Simulation summary

Ir(211) with adsorbed HCN; rev-vdW-DF2; ΔZPE_ads 0.05 eV; Bader charge on the adsorbate (net) -0.39 e; Δφ on adsorption at 1.09 nm² per adsorbate -0.40 eV; top harmonic vibrational frequency of the adsorbed species 3081 cm⁻¹
H2 adspecies on the Si termination of tetragonal WSi2(112); rev-vdW-DF2; ΔZPE_ads 0.03 eV; Bader charge on the adsorbate (net) -0.01 e; Δφ on adsorption at 1.24 nm² per adsorbate -0.01 eV; top harmonic vibrational frequency of the adsorbed species 4261 cm⁻¹